Al(OH)2(H2O)–OAl(OH)2(H2O) + H3O⁺(aq) (Al–O acid hydrolysis, Al2O3 cluster model), 3 further explicit waters, etchant at 1 mol/L, hydrolysis by r2SCAN-D4/SMD//B3LYP-D4 (remark: this method missed its lab check; includes the metal's uptake of water; the metal may hold too few waters; forms with a further bridge, which can be much lower, were left out) => Gibbs energy of the reactant complex relative to the separated reactants (25 °C) -48.8 kJ/mol, Gibbs energy of the transition state relative to the separated reactants (Al-O breaks, 25 °C) -1.0 kJ/mol, Gibbs energy of the product complex relative to the separated reactants (25 °C) -19.0 kJ/mol
aqueous cleavage of the Si-O bond of Si(OH)3-OH by HF with HCl, 3 further explicit waters, etchant at 1 mol/L, its parts already together, associative path by LC-ωPBE-D3(BJ)/SMD//B3LYP-D4 (remark: this method missed its lab check) => Gibbs energy of the reactant complex relative to the separated reactants (25 °C) 12.9 kJ/mol, Gibbs energy of the first transition state relative to the separated reactants (Si-F forms and H transfer, 25 °C) 61.0 kJ/mol, Gibbs energy of the first intermediate relative to the separated reactants (adduct, 25 °C) 35.1 kJ/mol, Gibbs energy of the second transition state relative to the separated reactants (2 H transfers, 25 °C) 42.4 kJ/mol, Gibbs energy of the second intermediate relative to the separated reactants (adduct, 25 °C) 20.6 kJ/mol, Gibbs energy of the third intermediate relative to the separated reactants (adduct, 25 °C) 18.8 kJ/mol
aqueous cleavage of the Hf-O bond of HfF3-OSi(OH)3 (a cluster model of a silicate of Hf) by acid hydrolysis with H3O⁺, 3 further explicit waters, etchant at 1 mol/L, hydrolysis by PBE0-D3(BJ)/SMD//B3LYP-D4 (remark: this method missed its lab check; includes the metal's uptake of water; the metal may hold too few waters; forms with a further bridge, which can be much lower, were left out) => Gibbs energy of the reactant complex relative to the separated reactants (25 °C) -44.3 kJ/mol, Gibbs energy of the transition state relative to the separated reactants (Hf-O breaks, 25 °C) -8.1 kJ/mol, Gibbs energy of the product complex relative to the separated reactants (25 °C) -48.0 kJ/mol
aqueous cleavage of the Si-Si bond of SiH(OSiH3)(SiH3)-SiH3 (a cluster model of silicon's native oxide) by HF, 3 further explicit waters, etchant at 1 mol/L, associative path by r2SCAN-D4/SMD//B3LYP-D4 (remark: this method missed its lab check) => Gibbs energy of the reactant complex relative to the separated reactants (25 °C) 30.1 kJ/mol, Gibbs energy of the first transition state relative to the separated reactants (Si-F forms and 2 H transfers, 25 °C) 48.2 kJ/mol, Gibbs energy of the intermediate relative to the separated reactants (adduct, 25 °C) 44.5 kJ/mol, Gibbs energy of the second transition state relative to the separated reactants (Si-Si breaks and 2 H transfers, 25 °C) 84.0 kJ/mol, Gibbs energy of the product complex relative to the separated reactants (25 °C) -66.4 kJ/mol